| compound | symmetry | theory | remark | lowest optical phonon frequency at Γ (imaginary shown as negative) [cm-1] |
|---|---|---|---|---|
| Ru4FeGa5 | P4/mmm | MACE-MPA-0 (machine-learned potential) | - | 58.14 |
| Ti4TaRu5 | P4/mmm | DFT (PBEsol) | - | 61.63 |
| orthorhombic TaNb2 | #65 | DFT (PBEsol) | - | 98.04 |
| In8GaSn6 | R-3 | r2SCAN meta-GGA | doubtful: it relaxed to a cell whose proportions differ from the given one's by over 8% | -41.25 |
| rhombohedral Al2B3P4As | #160 | DFT (PBEsol) | - | 71.30 |
| monoclinic ScSeS | #12 | PET-MAD-S 1.6 (machine-learned potential) | - | 69.78 |
| CoNi4Si10 | I4/m | SevenNet-l3i5 (machine-learned potential) | - | 107.0 |
| tetragonal Pt5Ni4 | #139 | PET-OMat-S (machine-learned potential) | - | 77.84 |
| monoclinic ordered ZrS1.75Se0.25 | #8 | DFT-LDA | - | 72.91 |
| tetragonal ZrPd3 | #139 | PET-OMat-S (machine-learned potential) | - | 125.7 |
| monoclinic TaAu5 | #12 | EAM (force field) | doubtful: it relaxed to a cell whose proportions differ from the given one's by over 8% | 17.41 |
| tetragonal Mg3Sc4Hf | #123 | PET-MAD-S 1.6 (machine-learned potential) | - | 56.85 |